Calculated properties

Formula	Symmetry	System	Functional	Mean density of states in a window of roughly ±0.4 eV centred on EF [states/eV per atom]
Ti4AlC3	P63/mmc	B substituting for C (site 1 of 2), 5.56% B	TM	0.294